Computed values

## Zn2SiO4 in I-42d
r2SCAN meta-GGA results
density: 4.67 g/cm³
energy above competing phases: 15 meV/atom
cohesive energy: 4.96 eV/atom
experiment: Zn2SiO4 (willemite, R-3): density = 3.9 g/cm³

## HoCoSi (201) surface in Pnma, no. 62
r2SCAN meta-GGA results
surface energy: 1.63 J/m2

## TiIr2Zn in Fm-3m, no. 225
HSE06 hybrid DFT results
formation energy: -0.90 eV/atom

## Lu4HfTi3O14 in Cm, no. 8
r2SCAN+U results
volume: 11.9 Å³/atom

## CdIr2Se4 in Fd-3m
r2SCAN meta-GGA results
shear modulus: 37 GPa
Young's modulus: 99 GPa

## Ba2Hg(BO3)2 in C2/m
r2SCAN0 results
volume: 13.9 Å³/atom

## Hf4C3N in Pm-3m, (100) surface
r2SCAN meta-GGA results
surface energy: 1.79 J/m2

## Ac3BiFe4O12 in R3, no. 146
r2SCAN+U results
magnetic moment: 0.00 μB/atom

## YTa2NbO6 in Cm, no. 8
r2SCAN meta-GGA results
magnetic moment: 0.00 μB/atom

## SmBiAl2Mo2O12 in Pc, no. 7
r2SCAN+U results
bulk modulus: 147 GPa

## Al2N3H3 in Cmc21
r2SCAN meta-GGA results
largest coupling of a longitudinal thickness vibration: 0.1 %
largest longitudinal piezoelectric strain coefficient: 1.2 pC/N
largest longitudinal piezoelectric stress coefficient: 0.06 C/m²
largest transverse coefficient e31,f of a clamped film: 0.31 C/m²
largest longitudinal piezoelectric voltage coefficient: 19.0 mV m/N
largest harvesting figure e31,f²/ε: 1.6 GPa

## NaBaBr3 (001) surface in Cmcm, no. 63
r2SCAN meta-GGA results
surface energy: 0.26 J/m2

## Ag2BeGeTe4 in I-4, no. 82
r2SCAN meta-GGA results
magnetic moment: 0.00 μB/atom

## HgZnO2 in R-3m
HSE06 hybrid DFT results
volume: 13.7 Å³/atom

## Sr3CaSc3In4GaO16 in Pm, no. 6
r2SCAN meta-GGA results
formation energy: -2.78 eV/atom

## Hg2MoO4 in P2/c
r2SCAN meta-GGA results
density: 6.88 g/cm³
energy above competing phases: 27 meV/atom
cohesive energy: 3.91 eV/atom

## Pd2Ga in Pnma
r2SCAN meta-GGA results
magnetic moment: 0.00 μB/atom

## Cu6Zn6Al in I4/mmm, no. 139
r2SCAN meta-GGA results
shear modulus: 39 GPa
Young's modulus: 105 GPa

## CaY4ReIr2AlH24 in R3m, no. 160
Meep, on r2SCAN with the gap of HSE06 results
wire-grid extinction ratio at 193 nm: 34.2 dB
wire-grid transmittance at 193 nm: 21 %

## Ag2BeSiTe4 in I-4, no. 82, temperature: 600, bands: hse06, carriers: electrons, doping: 19
phonons at Γ and the response to a field (r2SCAN) results
static permittivity, as AMSET was given it: 10.7
polar phonon's effective energy: 24 meV

## Ni3Pd5 in P4/mmm
r2SCAN meta-GGA results
width of the hyperbolic range of photon energy: 0.00 eV
chroma C*: 5
lightness L*: 86
redness a*: 1
yellowness b*: 4
least plasma energy over polarisations: 5.72 eV

## B3O2F5 in Cc, no. 9
r2SCAN, of the electrons alone, at long wavelengths results
birefringence: 0.061
refractive index: 1.379

## In4P2Te3 in Imm2, no. 44
r2SCAN+rVV10 results
magnetic moment: 0.00 μB/atom

## P2S3 (diphosphorus trisulfide) in P2/c, no. 13
r2SCAN+rVV10 results
theoretical least direct gap: 2.20 eV